Computed values

SnMoSe4, tellurium-on-selenium substitution (Te_Se) (next to 2 Mo and 1 Sn) in a sheet, substituted fraction x = 1/24 by HSE06 hybrid DFT (remark: doubtful: it includes the strain energy of another functional's geometry) → substitution energy 0.4 eV
Ga4Al4TeSe7 (space group P3m1), Zn substituting for Ga (site 2 of 4), 1 in 16 by MACE-MPA-0+D3(BJ) (machine-learned potential) → substitution energy 0.8 eV
thortveitite-type indium germanate (space group #12), platinum-on-indium substitution (Pt_In), substituted fraction x = 1/6 by r2SCAN+rVV10 → substitution energy 5.0 eV
NbIr4Al5 (space group #123), germanium-on-aluminum substitution (Ge_Al) (site 3 of 3), substituted fraction x = 1/20 by OFR2 (remark: doubtful: it includes the strain energy of another functional's geometry) → substitution energy 2.5 eV
cubic aluminum nitride (space group #216), silver-on-aluminum substitution (Ag_Al), substituted fraction x = 1/27 by r2SCAN meta-GGA → substitution energy 8.0 eV
defect chalcopyrite cadmium aluminum selenide (space group #82), magnesium-on-aluminum substitution (Mg_Al) (site 1 of 2), substituted fraction x = 1/10 by r2SCAN+rVV10 (remark: doubtful: it includes the strain energy of another functional's geometry) → substitution energy 1.1 eV
Pd3Au2Cu3 (space group #47), platinum-on-palladium substitution (Pt_Pd) (site 2 of 3), substituted fraction x = 1/12 by r2SCAN+rVV10 → substitution energy 0.1 eV
Pt6AuGa (space group #123), lithium-on-gold substitution (Li_Au), substituted fraction x = 1/4 by r2SCAN+SOC (remark: doubtful: it includes the strain energy of another functional's geometry) → substitution energy -1.7 eV
Ti3Zn3N (space group #227), molybdenum-on-titanium substitution (Mo_Ti), substituted fraction x = 1/12 by optPBE-vdW → substitution energy 0.9 eV
SbAuF6 (space group #2), hydrogen-on-fluorine substitution (H_F) (site 2 of 3), substituted fraction x = 1/24 by HSE06 hybrid DFT → substitution energy 2.5 eV
MgTi2O4 (space group #141), lead-on-titanium substitution (Pb_Ti), substituted fraction x = 1/8 by r2SCAN meta-GGA → substitution energy 5.4 eV
ζ′-Au5Sn, manganese-on-gold substitution (Mn_Au) (next to 9 Au and 3 Sn), substituted fraction x = 1/20 by DFT (PBEsol) → substitution energy 0.3 eV